Calculated properties

When Br substituting for Te in Ca3NTe (space group R-3m) (1 in 7) is calculated with DFT-PBEsol, the substitution energy is 1.00 eV.
When Ga substituting for Co in Co2HfSi2 (space group I4/mmm) (1 in 10) is calculated with r2SCAN+rVV10, the substitution energy is 1.84 eV.
We ran DFT-PBEsol on an In substitutional on Sb (In_Sb) (3-fold site) in potassium vanadium antimonide (space group #191) (1 of 15 replaced) and found that its substitution energy is 0.52 eV.
We ran WC on a C substitutional on N (CN) in anti-ReO3-type trisodium nitride (1 of 8 replaced) (remark: doubtful: it includes the strain energy of another functional's geometry) and found that its substitution energy is 3.69 eV.
When Cu substituting for As in Ag3AsO4 (space group P-43n) (1 in 4) is calculated with DFT-r2SCAN (remark: doubtful), the substitution energy is 5.47 eV.
We ran DFT-r2SCAN on a Ta substitutional on Hf (TaHf) in hafnium(IV) telluride (space group #186) (1 of 8 replaced) (remark: doubtful: it includes the strain energy of another functional's geometry) and found that its substitution energy is 2.03 eV.
We ran SOGGA on a Mn substitutional on vanadium (Mn_V) (12-fold site) in LaVOSe2 (space group #12) (1 of 6 replaced) (remark: doubtful: it includes the strain energy of another functional's geometry) and found that its substitution energy is 0.79 eV.
We ran MS-PBEl on Mn substituting for Ag (site 1 of 3) in Ag2SnSe3 (space group Fdd2) (1 in 8) (remark: doubtful: it includes the strain energy of another functional's geometry) and found that its substitution energy is -0.46 eV.
We ran rVV10 on an As substitutional on Se (AsSe) (site 1 of 4) in TiZr2TaSe8 (space group #12) (1 of 16 replaced) and found that its substitution energy is 1.06 eV.
We ran DFT (LDA) on a C substitutional on O (CO) (5-fold site) in dicadmium stannate (space group #55) (1 of 16 replaced) (remark: doubtful: it includes the strain energy of another functional's geometry) and found that its substitution energy is 8.02 eV.
When Pb substituting for Sn in Cd2SnSiAs4 (space group I-4) (1 in 4) is calculated with DFT-r2SCAN, the substitution energy is 0.55 eV.
We ran MACE-MPA-0 (machine-learned potential) on a Cu substitutional on Au (CuAu) (5-fold site) in Sr2Au3AgGa4 (space group #21) (1 of 9 replaced) and found that its substitution energy is 0.79 eV.
When a Ge substitutional on Sb (GeSb) in Hf2CSb (space group #166) (1 of 7 replaced) is calculated with PET-MAD-S 1.6 (machine-learned potential), the substitution energy is 0.06 eV.
When W substituting for Mo in D019 MoCo3 (space group P63/mmc) (1 in 6) is calculated with DFT-r2SCAN, the substitution energy is -0.10 eV.
We ran rSCAN on a Ti substitutional on Bi (TiBi) in eulytine (bismuth orthosilicate) (1 of 8 replaced) (remark: doubtful: it includes the strain energy of another functional's geometry) and found that its substitution energy is -3.02 eV.
We ran DFT-r2SCAN on a Se substitutional on Br (SeBr) in Fr2LaAgBr6 (space group #225) (1 of 18 replaced) and found that its substitution energy is 2.66 eV.